Task: estimate the HSE06 result for MgPb4S4Se (space group C2/m).
Answer: unit cell dimension a 13.78 Å, lattice parameter b 4.142 Å, c-axis length 10.32 Å, D_calc 6.888 g/cm^3, ⟨d_NN⟩ 2.759 Å and cell angle beta (conventional cell) 119.8 degrees

Task: estimate the BEEF-vdW result for Mn substituting for vanadium in FeV2O4 (space group Fd-3m) (substituted fraction x = 1/8) (remark: doubtful: it includes the strain energy of another functional's geometry).
Answer: ΔE_sub 1.1 eV

Task: estimate the LDA result for the (010) facet of In3GaP3Sb (space group Amm2) (thickness t = 20.9 Å).
Answer: conduction band minimum below the vacuum level 4.6 eV

Q: What does SevenNet-l3i5 (machine-learned potential) give for neutral antisite Si on the Au sublattice in Pd2AuSi4 (space group R-3m) (28-atom simulation cell, with respect to the elemental phases)?
A: The defect formation energy is 0.6 eV.

Task: estimate the HSE06 result for B substituting for Si in NaInSi2O6 (space group C2/c) (1 in 8) (remark: doubtful: two programs disagree under PBEsol).
Answer: ΔE_sub 4.3 eV

Q: What does mBEEF give for Mg7Sb (space group P-6m2) (remark: doubtful)?
A: The electronic density of states near the Fermi level (within about 0.4 eV) is 0.372 states/eV per atom.

Q: What does MACE-MPA-0 (machine-learned potential) give for ZrV3Mo2N6 (space group P3m1)?
A: The Voigt–Reuss–Hill shear modulus is 139.0 GPa, the E_VRH is 365.7 GPa, the C11 is 482.9 GPa, the C12 is 210.8 GPa, the C13 is 252.2 GPa and the C33 is 599.1 GPa.

Q: What does optB88-vdW give for Cd substituting for In (12-fold site) in Sc3Rh2In4 (space group P-6) (1 in 12) (remark: doubtful: it includes the strain energy of another functional's geometry)?
A: The ΔE_sub is 0.3 eV.

Task: estimate the r2SCAN result for the (110) facet of ZrTa2Nb3 (space group P4/mmm) (thickness t = 9.3 Å).
Answer: electronic density of states near the Fermi level (within about 0.2 eV) 1.335 states/eV per atom

Q: What does r2SCAN give for Ba2SnPb3Te6 (space group Cm)?
A: The formation energy is -1.0 eV/atom.

Task: estimate the r2SCAN result for Nb10AgAu (space group C2/m).
Answer: calculated band-gap energy 0.0 eV

Task: estimate the r2SCAN result for Fe6Cr2MoMn3 (space group Immm) (remark: doubtful).
Answer: formation energy 0.2 eV/atom